AuSc6Se5 [C2/m] / r²SCAN / volume-normalized absorption cross section of a small nanosphere in water (400–700 nm): 33 μm²/μm³ / volume-normalized absorption cross section of a small nanosphere in water (700–1350 nm): 7.2 μm²/μm³
Nb2RhAu [P4/mmm] / r²SCAN / volume-normalized absorption cross section of a small nanosphere in water (400–700 nm): 13 μm²/μm³ / volume-normalized absorption cross section of a small nanosphere in water (700–1350 nm): 3.6 μm²/μm³
BaGeP [P2_1/m] / r²SCAN+rVV10 / volume-normalized absorption cross section of a small nanosphere in water (400–700 nm): 13 μm²/μm³ / volume-normalized absorption cross section of a small nanosphere in water (700–1350 nm): 8.5 μm²/μm³
La3Ir8In [R3m] / r²SCAN / volume-normalized absorption cross section of a small nanosphere in water (400–700 nm): 13 μm²/μm³ / volume-normalized absorption cross section of a small nanosphere in water (700–1350 nm): 2.9 μm²/μm³
Mg2HfIn3 [Cmmm] / r²SCAN / volume-normalized absorption cross section of a small nanosphere in water (400–700 nm): 9.7 μm²/μm³ / volume-normalized absorption cross section of a small nanosphere in water (700–1350 nm): 3.4 μm²/μm³
Zr2IrCu [Fm-3m] / r²SCAN / volume-normalized absorption cross section of a small nanosphere in water (400–700 nm): 20 μm²/μm³ / volume-normalized absorption cross section of a small nanosphere in water (700–1350 nm): 5.2 μm²/μm³
Th11Ru12C18 [I-43m] / r²SCAN / volume-normalized absorption cross section of a small nanosphere in water (400–700 nm): 14 μm²/μm³ / volume-normalized absorption cross section of a small nanosphere in water (700–1350 nm): 5.1 μm²/μm³
MgTa2Ru5B2 [P4/mbm] / r²SCAN / volume-normalized absorption cross section of a small nanosphere in water (400–700 nm): 8.1 μm²/μm³ / volume-normalized absorption cross section of a small nanosphere in water (700–1350 nm): 4.4 μm²/μm³
Mg3Rh2Cu [P4/mmm] / r²SCAN / volume-normalized absorption cross section of a small nanosphere in water (400–700 nm): 22 μm²/μm³ / volume-normalized absorption cross section of a small nanosphere in water (700–1350 nm): 4.2 μm²/μm³
HfTiRu2 [Fm-3m] / r²SCAN / volume-normalized absorption cross section of a small nanosphere in water (400–700 nm): 8.0 μm²/μm³ / volume-normalized absorption cross section of a small nanosphere in water (700–1350 nm): 3.8 μm²/μm³
Zr2Fe3Rh [P6_3/mmc] / r²SCAN / volume-normalized absorption cross section of a small nanosphere in water (400–700 nm): 11 μm²/μm³ / volume-normalized absorption cross section of a small nanosphere in water (700–1350 nm): 3.1 μm²/μm³
Sr2MgGa4Al3 [P-4m2] / r²SCAN / volume-normalized absorption cross section of a small nanosphere in water (400–700 nm): 11 μm²/μm³ / volume-normalized absorption cross section of a small nanosphere in water (700–1350 nm): 5.5 μm²/μm³
ScMg2TiCu4 [P4/mmm] / r²SCAN / volume-normalized absorption cross section of a small nanosphere in water (400–700 nm): 22 μm²/μm³ / volume-normalized absorption cross section of a small nanosphere in water (700–1350 nm): 7.2 μm²/μm³
Sr3Ir4Sn4 [I-43m] / r²SCAN / volume-normalized absorption cross section of a small nanosphere in water (400–700 nm): 15 μm²/μm³ / volume-normalized absorption cross section of a small nanosphere in water (700–1350 nm): 7.3 μm²/μm³
Co5PtS8 [F-43m] / r²SCAN / volume-normalized absorption cross section of a small nanosphere in water (400–700 nm): 16 μm²/μm³ / volume-normalized absorption cross section of a small nanosphere in water (700–1350 nm): 6.7 μm²/μm³
BaAgAu2Sn [I-4m2] / r²SCAN / volume-normalized absorption cross section of a small nanosphere in water (400–700 nm): 27 μm²/μm³ / volume-normalized absorption cross section of a small nanosphere in water (700–1350 nm): 6.1 μm²/μm³
La4AuGaN [Cmcm] / r²SCAN / volume-normalized absorption cross section of a small nanosphere in water (400–700 nm): 22 μm²/μm³ / volume-normalized absorption cross section of a small nanosphere in water (700–1350 nm): 5.7 μm²/μm³
Mg3Pt2AuGa3 [P-62m] / r²SCAN / volume-normalized absorption cross section of a small nanosphere in water (400–700 nm): 22 μm²/μm³ / volume-normalized absorption cross section of a small nanosphere in water (700–1350 nm): 2.9 μm²/μm³
LaPd2Ga3 [P6/mmm] / r²SCAN / volume-normalized absorption cross section of a small nanosphere in water (400–700 nm): 23 μm²/μm³ / volume-normalized absorption cross section of a small nanosphere in water (700–1350 nm): 6.1 μm²/μm³
LaGdS2 [R-3m] / r²SCAN / volume-normalized absorption cross section of a small nanosphere in water (400–700 nm): 53 μm²/μm³ / volume-normalized absorption cross section of a small nanosphere in water (700–1350 nm): 7.0 μm²/μm³
PdAg5 [Immm] / r²SCAN / volume-normalized absorption cross section of a small nanosphere in water (400–700 nm): 32 μm²/μm³ / volume-normalized absorption cross section of a small nanosphere in water (700–1350 nm): 3.2 μm²/μm³
Mg5Zr [P-1] / r²SCAN / volume-normalized absorption cross section of a small nanosphere in water (400–700 nm): 12 μm²/μm³ / volume-normalized absorption cross section of a small nanosphere in water (700–1350 nm): 4.2 μm²/μm³
V5RuGa2 [P-4m2] / r²SCAN / volume-normalized absorption cross section of a small nanosphere in water (400–700 nm): 11 μm²/μm³ / volume-normalized absorption cross section of a small nanosphere in water (700–1350 nm): 3.4 μm²/μm³
In5Te6 [C2/m] / r²SCAN+rVV10 / volume-normalized absorption cross section of a small nanosphere in water (400–700 nm): 11 μm²/μm³ / volume-normalized absorption cross section of a small nanosphere in water (700–1350 nm): 11 μm²/μm³